{"compound": "ordered CaMg₀.₅Zn₁.₅Ge₂", "space_group": "P-4m2, tetragonal", "method": "DFT (r2SCAN)", "absorption of a small sphere in water (400 to 700 nm) [μm²/μm³]": 10, "absorption of a small sphere in water (700 to 1350 nm) [μm²/μm³]": 7.3}
{"compound": "KAg₃Mn(CN)₆", "space_group": "P312, trigonal", "method": "DFT (r2SCAN)", "gap slope with pressure [meV/GPa]": -179, "calculated gap slope with log volume [eV]": 2.65, "calculated least direct gap slope with log volume [eV]": 2.64, "log moment slope with log volume": -0.03, "hydrostatic bulk modulus [GPa]": 14.7}
{"compound": "SrMgIrGe2", "space_group": "I-4m2", "method": "DFT (r2SCAN)", "mean Bader basin volume (Sr) [Å³]": 18.3, "mean Bader basin volume (Mg) [Å³]": 5.7, "mean Bader basin volume (Ir) [Å³]": 27.8, "mean Bader basin volume (Ge) [Å³]": 24.6}
{"compound": "BiSe2", "space_group": "C2/m", "method": "r2SCAN+rVV10", "bulk modulus [GPa]": 21}
{"compound": "YbNi₂Si₂", "space_group": "I4/mmm, tetragonal", "method": "DFT (r2SCAN)", "electrons per atom (filled shells, Si 3p)": 3.0, "band centre from the Fermi level (filled shells, Si 3p) [eV]": -3.66}
{"compound": "Y₂Ti₄Ga₃C₃", "space_group": "C2/c, monoclinic", "method": "DFT (r2SCAN)", "mean Bader charge (Y) [e]": 1.68, "mean Bader charge (Ti) [e]": 1.51, "mean Bader charge (Ga) [e]": -1.08, "mean Bader charge (C) [e]": -2.05}
{"compound": "Ag3RhF6", "space_group": "C2/m", "method": "DFT (r2SCAN)", "distance to the next valence band [eV]": 0.03}
{"compound": "Sc₂Ru₅InSi₂", "space_group": "P4/mbm, tetragonal", "method": "DFT (r2SCAN)", "interband ε2 (0.5 eV)": 45, "interband ε2 (0.75 eV)": 23, "interband ε2 (1 eV)": 23, "interband ε2 (1.25 eV)": 16, "interband ε2 (1.5 eV)": 12, "interband ε2 (2 eV)": 15}
{"compound": "Ti4ZnC2As", "space_group": "P-6m2", "method": "DFT (r2SCAN)", "colour CIELAB (L*)": 73, "colour CIELAB (a*)": 0.00, "colour CIELAB (b*)": 1, "colour CIELAB (C*)": 1}
{"compound": "Ba2Cu2In", "space_group": "C2/c", "method": "DFT (r2SCAN)", "plasma frequency [eV]": 2.56, "rms Fermi velocity [×10⁵ m/s]": 3.24, "resistivity times mean free path [×10⁻¹⁶ Ω m²]": 26.3, "lowest plasma frequency [eV]": 2.30, "highest plasma frequency [eV]": 2.78, "resistivity times mean free path along best axis [×10⁻¹⁶ Ω m²]": 22.5}
{"compound": "SrMg4Ir2", "space_group": "P42/mnm", "method": "DFT (r2SCAN)", "mean Bader basin volume (Sr) [Å³]": 19.0, "mean Bader basin volume (Mg) [Å³]": 7.5, "mean Bader basin volume (Ir) [Å³]": 48.0}
{"compound": "La₅Ir₂Pt", "space_group": "Cmcm, orthorhombic", "method": "DFT (r2SCAN)", "plasma frequency [eV]": 2.26, "rms Fermi velocity [×10⁵ m/s]": 3.31, "resistivity times mean free path [×10⁻¹⁶ Ω m²]": 34.2, "lowest plasma frequency [eV]": 1.59, "highest plasma frequency [eV]": 2.73, "resistivity times mean free path along best axis [×10⁻¹⁶ Ω m²]": 25.7}
{"compound": "TlBi2UO8", "space_group": "Cmmm", "method": "DFT (r2SCAN)", "energy of formation [eV per atom]": -1.7}
{"compound": "BaAu₂F₁₂", "space_group": "P1, triclinic", "method": "r2SCAN+rVV10", "energy of formation [eV per atom]": -1.7}
{"compound": "CaAgBi", "space_group": "P63/mmc", "method": "r2SCAN+rVV10", "colour CIELAB (L*)": 81, "colour CIELAB (a*)": -3, "colour CIELAB (b*)": -1, "colour CIELAB (C*)": 3}
{"compound": "LaSi₃", "space_group": "P6₃/mmc, hexagonal", "method": "DFT (r2SCAN)", "mean Bader basin volume (La) [Å³]": 21.5, "mean Bader basin volume (Si) [Å³]": 19.3}
{"compound": "Ca₂YRuO₆", "space_group": "P2₁/c, monoclinic", "method": "DFT (r2SCAN)", "elastic constant (C46) [GPa]": 7.1}
{"compound": "C14H14N4O6", "space_group": "P-1", "method": "r2SCAN+rVV10 shifted to the HSE06 gap", "refractive index at 589 nm (at 53° from c)": 1.54, "refractive index at 589 nm (at 41° from a)": 1.93, "refractive index at 589 nm (at 33° from b)": 2.21}
{"compound": "PbInSe₂Br", "space_group": "P2₁/m, monoclinic", "method": "r2SCAN+rVV10", "mean electron mass [electron masses]": 0.40}
{"compound": "Ni₄Zn₃Al", "space_group": "P4/mmm, tetragonal", "method": "DFT (r2SCAN)", "states at the Fermi level [per eV per atom]": 0.38}
{"compound": "Ga3BN4", "space_group": "Cm", "method": "DFT (r2SCAN)", "hole mass (along b) [m_e]": 0.35, "hole mass (at 27° from the normal to the bc plane) [m_e]": 2.0, "hole mass (at 27° from c) [m_e]": 2.3}
{"compound": "Nb₂RuB₂", "space_group": "Immm, orthorhombic", "method": "DFT (r2SCAN)", "site moments (Ru) [μB]": 0.21}
{"compound": "MnCoNi₄", "space_group": "Pmmm, orthorhombic", "method": "DFT (r2SCAN)", "elastic constant (C44) [GPa]": 141, "elastic constant (C55) [GPa]": 50.1, "elastic constant (C66) [GPa]": 135}
{"compound": "CaLa₂Bi₂", "space_group": "P4/mbm, tetragonal", "method": "r2SCAN+rVV10", "energy of formation [eV per atom]": -1.1}
{"compound": "Na2HfSeS2", "space_group": "C2/m", "method": "hybrid DFT (HSE06)", "calculated band gap [eV]": 2.8}
{"compound": "Rb2MnAlSe4", "space_group": "Fddd", "method": "r2SCAN+rVV10", "quadrupole coupling size (Mn) [MHz]": 3.96, "highest NQR line (Mn) [MHz]": 1.10, "field gradient Vzz (Al) [×10²¹ V/m²]": 0.64, "field gradient's asymmetry (Al)": 0.71, "quadrupole coupling size (Al) [MHz]": 2.26, "highest NQR line (Al) [MHz]": 0.628}
{"compound": "Rb₃TlNp₃S₈", "space_group": "R-3m, rhombohedral", "method": "r2SCAN+rVV10", "net moment [μB per atom]": 0.6}
{"compound": "Cu2ZnAlSe4", "space_group": "I-42m", "method": "DFT (r2SCAN)", "interband ε2 (0.5 eV)": 13, "interband ε2 (0.75 eV)": 5.9, "interband ε2 (1 eV)": 3.1, "interband ε2 (1.25 eV)": 0.95, "interband ε2 (1.5 eV)": 0.32, "interband ε2 (2 eV)": 1.1}
{"compound": "Na2Mg(SO4)2·16H2O", "space_group": "P-1", "method": "r2SCAN+rVV10 shifted to the HSE06 gap", "refractive index at long wavelengths": 1.44, "electronic permittivity": 2.08, "refractive index at 589 nm": 1.45, "birefringence at long wavelengths": 0.007, "birefringence at 589 nm": 0.007, "Abbe number": 86}
{"compound": "Ag₃Ru(NH₃)₆(CN)₆·2H₂O", "space_group": "P-1, triclinic", "method": "r2SCAN+rVV10", "energy above hull [meV/atom]": 163, "cohesive energy [eV/atom]": 4.04, "density [g/cm³]": 2.55}
{"compound": "IrO3", "space_group": "P6322", "system": "193Ir Mössbauer spectrum", "method": "DFT (r2SCAN)", "isomer shift against Ir metal (Ir) [mm/s]": 0.59}
{"compound": "LiCuRhF6", "space_group": "C2/c", "method": "DFT (r2SCAN)", "hole mass (along b) [m_e]": 6.0, "hole mass (at 10° from a) [m_e]": 12, "hole mass (at 10° from the normal to the ab plane) [m_e]": 17}